Mn at the Σ9 (114)[1-10] symmetric tilt grain boundary in fcc Ir, 0.8 solute atoms per nm² by RPBE (remark: the same calculation in r2SCAN missed its lab check; a lower structure may exist) → strongest-binding-site segregation energy, relative to the most stable site in bulk Ir (negative if bound) -0.21 eV
O diffusion along the coincidence interface of Ir(111) with N-terminated wurtzite AlN(000-1), lattices matched 4:3 by surface cells, in-plane rotation 30°, AlN lattice strained to fit by 1% and 1% by RPBE (remark: the same calculation in r2SCAN missed its lab check; an idealized interface; metastable, as the host can rebuild around the defect) → segregation energy relative to the most stable site in bulk Ir (negative = favourable) -1.93 eV
palladium interfacial diffusion at the coincidence-lattice interface of Ir(111) against O-terminated SiO2 α-quartz (0001), lattices matched 13:4 by surface cells, in-plane rotation 13.9°, SiO2 lattice strained to fit by -0.4% and -0.4% by GGA-PBEsol (remark: the same calculation in r2SCAN missed its lab check; an idealized interface) → segregation energy relative to the most stable site in bulk Ir (negative = favourable) -0.88 eV